{"formula": "Ca2CuO3", "sg": "Immm", "case": "H substituting for O (next to 1 Cu), 6.67% H", "xc": "LDA", "mean density of states in a window of roughly ±0.4 eV centred on EF [states/eV per atom]": 0.173}
{"formula": "Sc2SiSe", "sg": "R-3m", "xc": "r2SCAN", "volume [A^3/atom]": 21}
{"formula": "InGa₃N₂As₂", "sg": "R3m", "xc": "GAM", "calculated gap between the highest occupied and lowest unoccupied levels [eV]": 0.000}
{"formula": "Bi₄Fe₈SO₁₇", "sg": "Pm", "xc": "r2SCAN", "remark": "not the ground state", "max. atomic spin moment ms [μ_B]": 4.071}
{"formula": "HfTe", "sg": "P4/nmm", "case": "Bi_Hf center, 1 of 16 replaced", "xc": "LDA", "mean density of states in a window of roughly ±0.4 eV centred on EF [states/eV per atom]": 0.586}
{"formula": "BaIn₃Bi", "sg": "I4mm", "xc": "r2SCAN", "E_f [eV/atom]": -0.4}
{"formula": "Si2S3Se", "sg": "Cm", "case": "Cl substituting for S (site 2 of 3), 1 in 24", "xc": "LDA", "remark": "doubtful: it includes the strain energy of another functional's geometry", "energy of substitution [eV]": 1.5}
{"formula": "IrCu8", "sg": "I4/mmm", "xc": "PBEsol", "mean density of states in a window of roughly ±0.2 eV centred on EF [states/eV per atom]": 0.467}